ordered In0.5Al0.5N in P3m1, +1% equibiaxial strain in (0001) by PBE -> lowest optical phonon at the zone centre (negative if imaginary) 146.5 cm⁻¹
ordered Hf0.5Zr0.25Ti0.25S2 in P-42m by SevenNet-l3i5 (machine-learned potential) -> lowest optical phonon at the zone centre (negative if imaginary) 54.24 cm⁻¹
Pb2BeSn2Te5 (lead beryllium tin telluride) in P4mm by PET-MAD-S 1.6 (machine-learned potential) -> lowest optical phonon at the zone centre (negative if imaginary) -274.1 cm⁻¹
NbSSe, freestanding sheet by GFN1-xTB (tight binding) -> lowest optical phonon at the zone centre (negative if imaginary) 139.5 cm⁻¹
CaF2-type cobalt disilicide, external pressure of 12 GPa by PBE -> lowest optical phonon at the zone centre (negative if imaginary) 364.1 cm⁻¹
ordered Rb0.5K0.5PbI3 in P4/mmm by PBEsol -> lowest optical phonon at the zone centre (negative if imaginary) -48.29 cm⁻¹
TiTaNb2Co4 intermetallic in Amm2 by PET-OMat-S (machine-learned potential) -> lowest optical phonon at the zone centre (negative if imaginary) 109.0 cm⁻¹
Al5GaP6 (aluminum gallium phosphide) in P31m, +1.6% (0001) biaxial strain, out-of-plane dimension fixed by r2SCAN+D3(BJ)-ATM -> lowest optical phonon at the zone centre (negative if imaginary) 105.3 cm⁻¹
ordered Mg0.25Cd0.5Zn0.25O in P3m1 by PBEsol -> lowest optical phonon at the zone centre (negative if imaginary) 35.52 cm⁻¹
HfZr3Se8 in P-3m1, +1.6% biaxial strain in the (0001) plane by PBE+D3(BJ) -> lowest optical phonon at the zone centre (negative if imaginary) 57.55 cm⁻¹
SrFCl in F-43m by LDA -> lowest optical phonon at the zone centre (negative if imaginary) 121.5 cm⁻¹
MnFePtNi5 intermetallic in P4/mmm by MACE-MPA-0 (machine-learned potential) -> lowest optical phonon at the zone centre (negative if imaginary) 121.4 cm⁻¹
TiVC2 in P4/mmm by PET-OMAD-S (machine-learned potential) -> lowest optical phonon at the zone centre (negative if imaginary) 278.8 cm⁻¹
ordered In0.75Ga0.125Al0.125N in P3m1 by GFN1-xTB (tight binding) -> lowest optical phonon at the zone centre (negative if imaginary) 60.93 cm⁻¹
ZrHf3O8 in P2/m by PBE -> lowest optical phonon at the zone centre (negative if imaginary) 75.63 cm⁻¹
CuCo2InO4 (copper cobalt indium oxide) in C2/m by PET-OMat-S (machine-learned potential) -> lowest optical phonon at the zone centre (negative if imaginary) 20.91 cm⁻¹